We ran DFT-PBEsol on the (110) surface of nickel copper telluride (NiCuTe) [F-43m] (8.2-Å-thick slab) and found that its density of states within about 0.2 eV of the Fermi level is 0.524 states/eV per atom.
When a thin (101)-oriented layer of Ni-Au-Zn compound NiAu2Zn3 (film thickness ~9 Å, plane indexed on the ordered lattice, Pt replacing the outermost Au atoms) is calculated with DFT-PBEsol, the mean distance to the nearest neighbour is 2.498 Å, the height between the outermost atoms is 7.294 Å and the distance from a replaced site to the nearest atom of the rest of the film is 2.506 Å.
We ran DFT-PBEsol on the (100) surface of ZnAlNO [Pca21] (13.7 Å film) and found that its electron affinity is 3.90 eV.
When LaZnSi [F222] is calculated with WC, the density of states within about 0.4 eV of the Fermi level is 0.543 states/eV per atom.
When a Ca_Sr center (3-fold site) in Sr-Pd-In compound Sr5Pd2In [Fmmm] (1 out of 20) is calculated with DFT-PBEsol, the density of states within about 0.4 eV of the Fermi level is 0.573 states/eV per atom.
When the (100) surface of barium copper bismuth arsenide (BaCuBiAs) [P4/nmm] (4.4-Å-thick slab) is calculated with vdW-DF2 (remark: doubtful: it includes the strain energy of another functional's geometry), the surface energy is 0.36 J/m2.
We ran MS-PBEl on a thin (010)-oriented layer of Ba-Rh-In compound BaRh2In5 (film thickness ~8 Å, plane indexed on the ordered lattice, Ga replacing the outermost In atoms) and found that its density of states within about 0.2 eV of the Fermi level is 0.514 states/eV per atom.
We ran TM on the (10-10) surface of potassium rhodium telluride (KRhTe2) [P-3m1] (14.1-Å-thick slab) (remark: doubtful: it includes the strain energy of another functional's geometry) and found that its surface energy is 0.53 J/m2.
When a Bi_Pt center in platinum dinitride [Pa-3] (1 out of 8) is calculated with DFT-PBEsol, the substitution energy is 3.51 eV.
We ran DFT-PBEsol on the Mn-Ni-Ga compound MnNi6Ga [P-6m2] and found that its magnetic moment is 0.62 μB/atom.
We ran BEEF-vdW on an Au_Pt center in Ti-Ta-Pt-Al compound TiTaPtAl3 [Amm2] (1 out of 6) (remark: doubtful: it includes the strain energy of another functional's geometry) and found that its substitution energy is 1.04 eV.
When a Cd_In center (site 1 of 2) in Cr-Au-In compound CrAu12In3 [P4/mmm] (1 out of 6) is calculated with DFT-r2SCAN, the substitution energy is -0.15 eV.